Simulation summary

At the r2SCAN+rVV10//rev-vdW-DF2 level, gaseous Ta2(OiPr)8(OMe)2 in the saturated vapor over solid Ta2(OiPr)8(OMe)2 (molecular crystal, sp. gr. P1̄, Z(primitive) = 1) (remark: the same calculation in rev-vdW-DF2 missed its lab check on differences between like compounds; melting and decomposition are ignored; a very soft mode may overstate the entropy and pressure) shows an equilibrium mole fraction at the temperature corresponding to a vapor pressure of 1 mmHg of 0.11.
At the r2SCAN+rVV10//rev-vdW-DF2 level, adsorbed HCOOH → adsorbed COOH + adsorbed H on Rh(111) bearing 2.5 Me-amd ligands per nm² (1.57 nm² cell, Me-amd: N,N'-dimethylacetamidinate) (remark: not checked against measurements; the slab's lower magnetic state isn't used) shows a ΔEr (each adsorbed species calculated separately) of -1.00 eV.
At the rev-vdW-DF2 on r2SCAN+rVV10 geometries level, the reaction Si-N + HBr → Si-Br + H-N of one molecule with one Si-N bond in amorphous SiOCN network in which 11% of the atoms are hydrogen (simulation cell Si₄₀O₄₀N₁₈C₁₀H₁₄) (one reaction site chosen for its low-lying saddle point, scissile bond 1.69 Å, target Si with a first shell of 2 O and 2 N, leaving N with 1 H and 2 Si at 117° and 135° to the scissile bond) (remark: not checked against measurements; the glass is a bond-switching model) shows a ΔE(free molecule + empty glass → pre-reaction complex) of -0.46 eV.
At the DFT (PBEsol) level, an Al–P defect pair (Al_Ge–P_Ge) in Ge-I (at the measured lattice, charge 0, C3v symmetry, local vibrational mode: the highest of 3, shared by the defect's Al and P) shows a harmonic frequency calculated in the 64-atom host supercell with one k-point of 396 cm^-1.
According to hybrid DFT (HSE06), V_O near the nitrided SiO₂/polar-face 4H-SiC interface (nitrided SiO₂/4H-SiC(0001̄) interface 2 (C face), 5.4 Å into the a-SiO₂, site coordinated by 2 Si) (remark: one site in one model; the carrier is trapped on other atoms nearby; its rebonding leaves an atom further out short of a bond; this method missed its lab check; includes rebonding) has a ΔQ (+1/0) of 10.8 amu^½ Å.
According to ωB97M-V//ωB97X-D3(BJ), the pre-reaction complex of the gas-phase ligand exchange TaH(CH₃)₂Cl₂ + AlH₃ → TaH₂(CH₃)Cl₂ + AlH₂(CH₃) (singlet spin state) (remark: not checked against measurements) has an enthalpy relative to the separated reactants at 298 K of -108.1 kJ mol⁻¹.
At the PBEsol ΔSCF on r2SCAN+rVV10 geometries level, a C atom (bonded to 3 H and C) of intact adsorbed acetic acid on clean Pd(111) surface (at a coverage of 0.95/nm²) (remark: the hole is probably overscreened in this small cell; a charge-transfer final state, so the main line may lie higher) shows an EB(C 1s) (EF = 0, calibrated to one experimental line) of 285.54 eV.
According to r2SCAN+rVV10, an Al atom (bonded to 3 Cl, and to O of the surface) of intact adsorbed AlCl3 on bare, unpassivated (101) surface of the anatase polymorph of TiO₂ (at a coverage of 0.86/nm²) has a distance from Al to its nearest bonded Cl neighbour of 2.09 angstrom, a largest bond length d(Al–Cl) of 2.19 angstrom, an adsorbate–surface Al–O bond length of 1.77 angstrom and a height above the topmost non-hydrogen atom of the adsorbate-free surface of 1.6 angstrom.
At the RPBE//r2SCAN+rVV10 level, the removal of one surface atom as HfF4(g) on rearranged form of fluorinated monoclinic HfO2(-111), with F, after adsorbing 0.8 HF per nm² (1.31 nm² cell) (remark: not checked against measurements; a rebuilt layer, which a real surface needn't reach; an upper bound) shows an energy of removal at the most favourable site found, using surface ligands where any are needed of 0.75 eV.
At the r2SCAN on r2SCAN+rVV10 geometries level, a free-standing (0001) film of 7 cation layers cut from wurtzite (P63mc) GaN (2×2 cell, with 3 × (OH⁻ added on the positive face and H⁺ added on the negative face), doped with 1 Y for Ga per 35 Å² cell, dopants in the outermost cation layer at the polarization's positive face) (remark: the same calculation in r2SCAN+rVV10 missed its lab check) shows a segregation energy ΔE_seg (zero for Y at the film centre, negative = more stable) of -3.609 eV per Y.
At the DFT (r2SCAN) level, an O atom (bonded to 2 In and 2 Zn; 3.26 Å from the defect) at an O vacancy (charge 0; the missing O was bonded to 5 Zn; nearest metals Zn at 1.7 Å, Zn at 1.8 Å, Zn at 2.0 Å, Zn at 2.1 Å and Zn at 2.5 Å) in amorphous oxide of In and Zn in the atomic ratio 1:2 (remark: not checked against measurements; a learned potential made the glass; it may ionize in a larger cell; with the core hole its sign may differ) shows an initial-state oxygen 1s core-electron binding energy minus its mean value in the film without defects of -0.16 eV and an initial-state O 1s core-level binding energy shift relative to the same atom in the defect-free structure of -0.28 eV.
At the B3LYP-D4/C-PCM level, the intermediate in the aqueous cleavage of the Si-C bond of Si(OH)2-CH2 in the ring Si(OH)2CH2(SiH2CH2)2 (a cluster model of SiC or SiCO) by HF2⁻ (3 further explicit waters, etchant at 1 mol/L, associative path; at this point: adduct) shows a Si–C(leaving group) distance of 1.887 angstrom, a Si-F bond length (entering group) of 1.785 angstrom and an entering group–reaction centre–leaving group bond angle of 90 deg.